Computed values

A 2D sheet of Se₄TaW (+2% in-plane uniaxial strain perpendicular to the shortest lattice vector) was studied in PW91, where its average DOS within approximately ±0.2 eV of the Fermi level equals 0.510 states/eV per atom. Within r2SCAN, C₂N₃Nb₃Ta₂ (Amm2, No. 38) is found to have a lattice parameter a of 2.867 Å, a length of lattice vector b of 2.996 Å, a lattice parameter c of 25.84 Å, a D_calc of 10.57 g/cm3, an average nearest-neighbor distance of 2.237 Å and a d_min(N–first shell) of 2.217 Å. Within PBE+D3(BJ), As₂In₅PSb₂ (R3m, No. 160) (P = 2 GPa) is found to have a volume per atom of 30 A^3/atom. Within MACE-MPA-0 (machine-learned potential), MgZnGe2Sb4 (I-4) (remark: without LO-TO splitting) is found to have a highest Γ-point phonon frequency of 246 1/cm. AlInO₆Sn₂ (R3, No. 146) ((0001) biaxial strain, ε = +1%) was studied in LDA, where its mh* (harmonic average over directions) equals 2.174 m_e. Within EAM (force field), AuCu₃Mg₂ (R3̄m, No. 166) is found to have a bulk elastic modulus of 102 GPa. Within PBEsol, AgBiF4 (Cmmm) is found to have a CBM effective mass of 0.78 m_e. Within LDA, Ga₃Y (Pm3̄m, No. 221) (with the lattice vectors of YAl₃) is found to have a bulk elastic modulus of 79 GPa.